{"formula": "RbIn₈As₇Te₂", "sg": "P4̄m2", "xc": "r²SCAN", "density [g cm⁻³]": 5.37, "energy relative to competing phases [meV per atom]": 12, "atomisation energy per atom [eV per atom]": 2.96}
{"formula": "MgZn2Se3", "sg": "Cmc21", "case": "(310) surface", "xc": "r²SCAN", "γ_surf [J m⁻²]": 0.4}
{"formula": "strontium aluminate (SrAl₂O₄)", "sg": "P2₁", "case": "neutral missing oxygen atom (VO), O-rich regime", "xc": "r2SCANh", "formation energy E_f [eV]": 6.5}
{"formula": "V₆IrSn", "sg": "Pm3̄", "xc": "r²SCAN", "shear modulus [GPa]": 96, "Young's modulus E [GPa]": 249}
{"formula": "cadmium hydroxyfluoride (Cd(OH)F)", "sg": "P3̄m1", "case": "(0001) surface", "xc": "r2SCAN+rVV10", "semilocal IP [eV]": 8.24, "semilocal electron affinity χ = E_vac − EC [eV]": 5.58}
{"formula": "KAu₂", "sg": "P6/mmm", "xc": "r2SCAN+rVV10", "density [g cm⁻³]": 8.96, "atomisation energy per atom [eV per atom]": 3.02, "N(EF) [per eV per atom]": 0.197}
{"formula": "Zr₂VW₂ReO₁₆", "sg": "Pm", "case": "(111̄) surface", "xc": "band alignment in G0W0 (on r2SCAN's bands)", "remark": "a learned potential puts a cut that couldn't be used 0.26 J/m² lower", "quasiparticle ionisation energy (IE) from G_0W_0 [eV]": 9.45, "G0W0 electron affinity of the most stable surface [eV]": 5.35}
{"formula": "ZnGe2O5", "sg": "Cmcm", "xc": "HSE06", "calculated lowest direct bandgap [eV]": 3.82, "density [g cm⁻³]": 5.67, "energy relative to competing phases [meV per atom]": 105}